First-principles data

Task: estimate the r²SCAN result for an O vacancy with added 2 H near the interface of SiO2 on the polar faces of Al0.25Ga0.75N (1.0 Å into the amorphous SiO2 from interface 1, the metal face, (0001), of Al0.25Ga0.75N against SiO2) (remark: one site in one model; the passivant doesn't stay bonded at the defect; includes a wider rearrangement of the stack; the same calculation in HSE06 missed its lab check).
Answer: +4/+2 CTL relative to the Al0.25Ga0.75N VBM 0.66 eV